First-principles data

[HSE06-D3(BJ)//r2SCAN+rVV10] a-SiO2 with an OH site density of 4.1 sites/nm², reaction O-H* + CoCp2 → O-Co(C5H5)* + CpH (CoCp2 = bis(cyclopentadienyl)cobalt) at a full inhibitor layer of acetic acid (bound by AcOH + OH* → C2H3O2* + H2O; 3.4 per nm²), 1.45 nm² of surface per supercell (remark: not checked against measurements; an unconfirmed saddle; one patch of a glass that a learned potential made; the slab has a lower form): transition-state energy relative to the separated reactants = 1.26 eV, Ea from the adsorbed state = 1.91 eV, ΔE‡ shift of the TS level by the inhibitor (inhibited − uninhibited, best site on each) = 1.13 eV
[ωB97M-V//ωB97X-D3(BJ)] reaction SnHBr2(g) + e⁻ → SnBr2(g) + H⁻(g) (remark: not checked against measurements): 0 K thermochemical threshold energy = 0.36 eV